* α-cristobalite SiO₂(101) with 4.9 Q3 silanols (single Si-OH) per nm², reaction O-AlMe(OiPr)* + O3 → O-Al(OiPr)(OOOMe)* (oxidant's insertion; following O-H* + AlMe2(OiPr) → O-AlMe(OiPr)* + CH4; the grafted Al is bonded to one O and one OH of the surface), surface cell area 1.63 nm²: r²SCAN+rVV10 Bader partial charge of the reacting aluminum atom at the transition state 2.53 e, Bader partial charge of the reacting carbon atom at the transition state -0.71 e
* amorphous Al₂O₃ surface with an OH density of 7.2 nm⁻², reaction OH* + HCOOH → O2CH* + H2O, 1.11 nm² surface unit cell: r²SCAN+rVV10 (remark: one patch of a glass that a learned potential made; the slab has a lower form) atoms-in-molecules (AIM) charge of the reacting Al atom at the transition state 2.59 e, atoms-in-molecules (AIM) charge of the reacting H atom at the transition state 0.66 e
* alpha-AlF₃ (011̄2) slab with one surplus AlF₃ formula unit on the surface, ligand transfer F* + SiHCl(CH3)2 → H* + SiFCl(CH3)2, which hands H to the added Al atom (originally bonded to 5 F), surface unit cell of 1.92 nm²: r²SCAN+rVV10 atomic charge of the reacting Al atom at the transition state from Bader analysis 2.61 e, atomic charge of the reacting F atom at the transition state from Bader analysis -0.91 e, atomic charge of the reacting Si atom at the transition state from Bader analysis 2.99 e, atomic charge of the reacting H atom at the transition state from Bader analysis -0.74 e